formula; symmetry; case; method; result
C15 CaAl2; Fd-3m; neutral Al-on-Ca antisite, 24-atom cell; PBE; density of states N(E) averaged over approximately E_F ± 0.4 eV 0.508 states/eV per atom
ordered In₀.₅Ga₀.₅P₀.₅Sb₀.₅ (11-20) surface; R3m; 8.4 Å thick film; PBEsol; electron affinity χ 4.00 eV
As₂Te₃ (arsenic telluride); C2/m; nanosheet, number of layers: 1; PBE+D3(BJ); hole conductivity effective mass (directional harmonic mean) 0.289 m₀
ordered Mg₀.₂Zn₀.₈S₀.₈Se₀.₂; R3m; -; PET-MAD-S 1.6+D3(BJ) (machine-learned potential); compression modulus 70 GPa
SrAl4; I4/mmm; Y substituting for Sr, 1 in 5; PBE; substitution energy E_sub 0.17 eV
As₃Ga₆PSb₂; P1; -; PBEsol; excess enthalpy over a mechanical mixture of Imm2 Ga₃As₂Sb and Imm2 Ga₃P₂Sb 1.513 meV/atom
N₂OTi₂ (010) surface; Cmc2₁; 6.0 Å thick film; LDA; E_vac − E_VBM 5.04 eV
SnGe3; R3m; neutral Sn-on-Ge antisite (next to 3 Ge and 1 Sn), 28-atom cell; PBEsol; density of states N(E) averaged over approximately E_F ± 0.4 eV 0.077 states/eV per atom
Fe₃Pt; -; slab cut parallel to the (111) plane, approx. thickness 11 Å, Ru instead of the outermost Fe; PBEsol; "average distance from each atom to its closest neighbor 2.531 Å; height difference Δz between the highest and lowest atoms 8.666 Å; substituent–host nearest-neighbor distance in the film 2.507 Å"
CdS₂Sn; R3m; -; revTPSS; effective mass of electrons 0.42 m₀
NaCrO₂ (sodium chromite); C2/m; cadmium atom occupying a sodium lattice site, 1 of 8 replaced; PBE; "a 5.160 Å; b-axis lattice constant 3.039 Å; lattice parameter c 5.721 Å; average distance from the dopant site to its 6 nearest neighbors 2.412 Å; relative change in volume per atom 2.462 %"
CaMgNi4; F-43m; Cd substituting for Mg, 1 in 4; PBEsol; density of states N(E) averaged over approximately E_F ± 0.4 eV 0.920 states/eV per atom